Simulation summary

transition-state theory on ωB97M-V//r2SCAN+rVV10 gives the etch step (*Si)2(*SiF)GeF + HF(g) → (*Si)(*SiF)GeF2 + *SiH (HF breaking the Ge-Si back bond) on F-terminated Si₀.₅Ge₀.₅(100)-(2×1) surface with one F per dimer atom (one Ge at the site coordinated before the step to F at 1.74 Å and Si at 2.40, 2.41 and 2.46 Å, 1.22 nm² simulation cell) (remark: r2SCAN+rVV10 missed its lab check on barriers; one random arrangement of the alloy) a base-10 logarithm of the forward rate per unoccupied site in s⁻¹, from the gas at 1 Torr, 25 °C of -20.9, a base-10 logarithm of the forward rate per unoccupied site in s⁻¹, from the gas at 1 Torr, 250 °C of -10.7, a base-10 logarithm of the forward rate per unoccupied site in s⁻¹, from the gas at 1 Torr, 600 °C of -5.2, a base-10 logarithm of the forward rate constant in s⁻¹ at 25 °C, with the adsorbed state as the initial state of -19.9, a base-10 logarithm of the forward rate constant in s⁻¹ at 250 °C, with the adsorbed state as the initial state of -5.9 and a base-10 logarithm of the forward rate constant in s⁻¹ at 600 °C, with the adsorbed state as the initial state of 1.5.
transition-state theory on RPBE//r2SCAN+rVV10 gives the etch step (*Ge)(*Si)(*SiCl)SiCl + HCl(g) → (*Ge)(*SiCl)SiCl2 + *SiH (HCl breaking the Si-Si back bond; Ge in place of one of the site's Si neighbours) on Cl-Si(100) surface (2×1, 1 Cl on each dimer atom) (1.18 nm² surface cell) (remark: r2SCAN+rVV10 missed its lab check on barriers; a higher saddle may lie on the way) a log10 of the forward rate per vacant site (s⁻¹) from the gas at a reactant partial pressure of 1 Torr and 25 °C of -35.5, a log10 of the forward rate per vacant site (s⁻¹) from the gas at a reactant partial pressure of 1 Torr and 250 °C of -19.1 and a log10 of the forward rate per vacant site (s⁻¹) from the gas at a reactant partial pressure of 1 Torr and 600 °C of -10.2.